Computed values

Within r2SCAN on r2SCAN+rVV10 geometries, an O atom (in OS; bonded to S, and to Si of the surface) of reacted SOCl2 (split into OS (on Si) and 2 × Cl (on Si)) on adsorbate-free Si(100) with buckled Si-Si dimers in a p(2×2) arrangement (coverage 0.85 per nm²) (remark: other products may be lower) is found to have a Bader charge of O (ground state) of -1.32 e, a Bader charge of O (with the core hole, counting its charge) of -0.81 e and an adsorbate's gain of Bader electrons with the core hole (which overstates the charge transfer) of 0.44.